DFT results

1. GaN (space group P6_3mc) doped with 6.1×10²⁰ cm⁻³ of Cd replacing 1.39% of the Ga atoms, periodically repeated neutral dopants, lattice constants fixed at the undoped r2SCAN values, no SOC: TASK on r2SCAN geometries (remark: not checked against measurements) theoretical host Eg without dopants 2.982 eV